Task: estimate the r2SCAN+rVV10 result for BaGd2Se4 in Pnma.
Answer: root-mean-square displacement of Ba along one axis at 298 K 0.100 Å, root-mean-square displacement of Gd along one axis at 298 K 0.092 Å and root-mean-square displacement of Se along one axis at 298 K 0.096 Å